Calculated properties

| formula | symmetry | case | functional | remark | ΔE_sub [eV] |
|---|---|---|---|---|---|
| In2GaAlAs4 | I-4 | silicon substituting for aluminum (SiAl), 1 out of 4 | PBEsol | doubtful | 1.4 |
| GaBP2 | P3m1 | Mg substituting for Ga, 1 in 9 | PBE | doubtful: it includes the strain energy of another functional's geometry | 0.7 |
| rutile MgF2 | - | gold substituting for magnesium (AuMg), +1.5% biaxial strain in the (001) plane, 1/8 doping | PBE | - | 9.1 |
| GaAlN2 | P3m1 | P substituting for N (next to 3 Al and 1 Ga), 1 in 18 | PBE | doubtful: it includes the strain energy of another functional's geometry | 2.6 |
| GaTeCl | - | silicon substituting for gallium (SiGa) in a sheet, 1 out of 12 | AM05 | doubtful: it includes the strain energy of another functional's geometry | 1.7 |
| ordered Sn0.5Si0.5O2 | P21 | nitrogen substituting for oxygen (NO) (site 3 of 8), 1 out of 16 | PBE+D3 | doubtful: it includes the strain energy of another functional's geometry | 5.0 |
| ordered In0.5Al0.5N | I-42d | mercury substituting for aluminum (HgAl), 1 out of 10 | PBEsol | - | 6.7 |
| KO3Cl phase II | R3m | Rb substituting for K, 1 in 7 | PBEsol | - | 0.0 |
| GaAl5As4Sb2 | P1 | germanium substituting for aluminum (GeAl) (site 3 of 5), 1 out of 10 | r²SCAN+rVV10 | doubtful: it includes the strain energy of another functional's geometry | 1.9 |
| chalcopyrite CuAlTe2 | - | cadmium substituting for aluminum (CdAl), 1 out of 8 | PET-OMAD-S (machine-learned potential) | - | 0.3 |
| L10 CuNi | - | palladium substituting for nickel (PdNi), 1 out of 16 | MACE-MPA-0 (machine-learned potential) | - | -0.2 |
| Y4As2S3 | P-6m2 | hafnium substituting for yttrium (HfY) (10-fold site), 1 out of 12 | r2SCAN | doubtful: it includes the strain energy of another functional's geometry | 1.8 |